Calculated properties

| Compound | Symmetry | Case | Method | Surface formation energy [J m⁻²] |
|---|---|---|---|---|
| Y4RuPt3 | P4/mmm | (110) surface, 7.3 Å film | r²SCAN | 1.35 |